crystal & symmetry & system & method & remark & result \\
\hline
zinc-blende BP & F-43m & Si on P's site, charge -1, no free-carrier scattering, 1e20 defects/cm³ & HSE06 (partly with r2SCAN force constants) + T-matrix and Boltzmann transport & the same calculation in r2SCAN missed its lab check on dopants that give free carriers; the change in the bonds probably reaches beyond the atoms calculated & lattice thermal conductivity κL at 200 K 930 W m-1 K-1; lattice thermal conductivity κL at 400 K 335 W m-1 K-1; lattice thermal conductivity κL at 600 K 204 W m-1 K-1 \\
gas-phase reaction HCl + Si(NH2)(OSiH3)3 → NH3 + SiCl(OSiH3)3 & - & second reactant: a molecular model of an amino group on oxide; surface modeled: silicon oxynitride & transition-state theory with Eckart tunneling on ωB97M-V//ωB97X-D3(BJ) & not checked against measurements; overstated, as the saddle lies below the reactants & log10 of the high-pressure-limit rate constant (cm³ molecule⁻¹ s⁻¹) at 100 °C -15.9; log10 of the high-pressure-limit rate constant (cm³ molecule⁻¹ s⁻¹) at 200 °C -15.6; log10 of the high-pressure-limit rate constant (cm³ molecule⁻¹ s⁻¹) at 300 °C -15.4; log10 of the high-pressure-limit rate constant (cm³ molecule⁻¹ s⁻¹) at 400 °C -15.3 \\
hexafluorobutadiene adsorbed on hydroxylated rutile SnO2(110), with 4.7 terminal OH and 4.7 bridging OH per nm² & - & coverage 0.78 per nm², intact & r2SCAN+rVV10 & electrons probably enter the slab's conduction band, so it's sensitive to the cell and method; a lower structure may have been missed; a bond of the surface opens & adsorbate charge state from Bader charge analysis (net charge, electron gain negative) 1.02 e; adsorption-induced vacuum level shift -0.99 eV \\
Pt₅Ca & No. 191 & - & RPBE + Boltzmann transport & the same calculation in r2SCAN missed its lab check & a-axis phonon-limited resistivity at 295 K 22.2 μΩ·cm; phonon-limited electrical resistivity along c at 295 K 14.7 μΩ·cm; direction-averaged phonon-limited resistivity at 295 K 19.0 μΩ·cm \\
gas-phase reaction SbCl3(NH3) → SbCl3 + NH3 & - & - & a collision-limit estimate on r2SCAN-D4//PBE0-D3(BJ) & not checked against measurements; at the collision or kT/h limit & upper-bound log10 k(p→∞) at 400 °C, with k in s⁻¹ 13.1 \\
gas-phase dissociative ionization e⁻ + MeCHO → HCO + CH3⁺ + 2 e⁻ & - & parent molecule: acetaldehyde & PBE0-D3(BJ)//ωB97X-D3(BJ) & - & thermodynamic threshold (T = 0 K) 13.55 eV \\
AsO₂(HO₂)₂⁻ (aq) & - & distorted tetrahedral, singlet, ligand bound by 2 O, protonated at O ×2; ligand, in any protonation state: peroxide & B3LYP-D4/C-PCM with no outer waters & - & d(As–O_ligand) 1.831 Å; bond distance between arsenic and the oxo oxygen 1.648 Å \\
the reaction Sc(MeCp)2* → Sc(MeCp)* + (MeCp)* on Al/Sc-terminated Al3Sc(111) & - & - & rev-vdW-DF2 & this method missed its lab check; DFT didn't follow the whole path & Ea from the adsorbed reactant 0.54 eV \\
the gas-phase dissociation ZnCl(dmp) → Zn(dmp) + Cl & - & dmp: 3-dimethylaminopropyl & ωB97M-V//ωB97X-D3(BJ) & not checked against measurements & bond cleavage energy at 0 K 4.95 eV \\
gas-phase dissociative ionization e⁻ + Si(OMe)3(OtBu) → Si(OMe)3 + OtBu⁺ (rearranged) + 2 e⁻ & - & - & r2SCAN-D4//ωB97X-D3(BJ) & not checked against measurements & thermodynamic threshold (T = 0 K) 11.00 eV \\
cobalt & No. 194 & freestanding 1.19-nm-thick (0001)-oriented thin film, 6 atomic layers, 300 K, current along [1-100] & r2SCAN on rescaled PBEsol geometries & not checked against measurements; a lower magnetic state may have been missed & ballistic conductance per unit width at E − EF = -0.2 eV 15.1 G₀/nm; ballistic conductance per unit width at E − EF = -0.1 eV 14.4 G₀/nm; ballistic conductance per unit width at E − EF = +0.1 eV 16.3 G₀/nm; ballistic conductance per unit width at E − EF = +0.2 eV 17.6 G₀/nm \\
non-crystalline In-Zn oxide of metal composition In:Zn = 2:1 & - & O atom (bonded to 4 In; 2.92 Å from the defect) at an O vacancy (charge 0; the missing O was bonded to 3 In; nearest metals In at 1.4 Å, In at 2.1 Å, In at 2.4 Å, In at 3.3 Å and In at 3.3 Å) & HSE06 on r2SCAN geometries & such values missed their lab check; a learned potential made the glass & C_Q(¹⁷O) 2.24 MHz \\
SiH₂SiH₂/MoSi₂(10-11) (hexagonal phase, Si termination) & - & - & rev-vdW-DF2 & this method missed its lab check; some starts fell apart, so it may be short-lived & formation energy relative to SiH₄(g) and H₂(g) -1.29 eV \\
MoOCl₄(ads) → MoCl₄(ads) + O(ads) on Mo(110) at a H precoverage of 10.7 nm⁻² & - & 1.12 nm² cell & r2SCAN+rVV10//rev-vdW-DF2 & the same calculation in rev-vdW-DF2 missed its lab check on clean surfaces' barriers; an adsorbed state may be short-lived; it may split as it lands; the layer rearranges into a higher form than its reference, and a lower one may exist; no saddle, as the path falls straight to the products & barrier along the proposed path, relative to the adsorbed reactant 0.07 eV \\
the reaction CHNH2* → CHNH* + H* on Al-terminated RuAl(100) & - & - & harmonic transition-state theory on r2SCAN+rVV10//rev-vdW-DF2 & the same calculation in rev-vdW-DF2 missed its lab check on barriers & log10 of the forward rate constant in s⁻¹ at 200 °C 3.0; log10 of the forward rate constant in s⁻¹ at 300 °C 4.8; log10 of the forward rate constant in s⁻¹ at 400 °C 6.1; lg(k_rev/s⁻¹) at 300 °C, site-normalised, unit coverages 1.0 \\
tungstenite (tungsten disulfide) & No. 194 & H-H pair (Hᵢ–Hᵢ), 2H polytype, at the measured lattice, charge 0, C2h symmetry, local vibrational mode: the 4th highest of 5, mainly a rattling of the whole H2 molecule & r2SCAN meta-GGA & - & deuterium isotope shift of the vibrational frequency in the harmonic approximation (both defect H atoms replaced by D) -159.5 1/cm; harmonic frequency ratio r = ω(H,H)/ω(D,D) for the doubly deuterated defect 1.321 \\